Zr2NiGe (P2_1/m) by AM05 (remark: doubtful: it includes the strain energy of another functional's geometry) -> heat of formation -0.69 eV/atom
NiAl2 (Cmmm) by DFT-HSE06 -> heat of formation -0.36 eV/atom
ZrNi2In3 (P6/mmm) by PET-OMat-S (machine-learned potential) -> heat of formation 0.00 eV/atom
LiCuS (P-6m2) by RPA@r2SCAN -> heat of formation -0.82 eV/atom
BaPdAu2 (R-3m) by PET-MAD-S 1.6 (machine-learned potential) -> heat of formation -0.59 eV/atom
Ge5Si2C (Cmm2) by DFT-HSE06 -> heat of formation 0.28 eV/atom
NbTa2MoB4 (Amm2) by PET-MAD-S 1.6 (machine-learned potential) -> heat of formation -0.79 eV/atom
ordered CaTe0.25Se0.75 (R-3m) by DFT (LDA) -> heat of formation -2.00 eV/atom
CsRbPtH2 (R3m) by DFT (LDA) -> heat of formation -0.35 eV/atom
Mg2Sc2Cu4B (I4/mmm) by PET-OMat-S (machine-learned potential) -> heat of formation -0.02 eV/atom
TaNbIn (I4mm) by SOGGA -> heat of formation 0.04 eV/atom
Al3PAs2 (P3m1) by r2SCAN-L -> heat of formation -0.64 eV/atom
ZrCu5P (P4/mmm) by DFT-PBEsol -> heat of formation 0.06 eV/atom
dizinc stannate (Zn2SnO4) (Cmmm) by DFT-PBEsol -> heat of formation -1.57 eV/atom
Nb4WCr (P4/mmm) by DFT-HSE06 -> heat of formation 0.18 eV/atom
LaAlSeS (Pm) by PBEsol+D3 -> heat of formation -1.51 eV/atom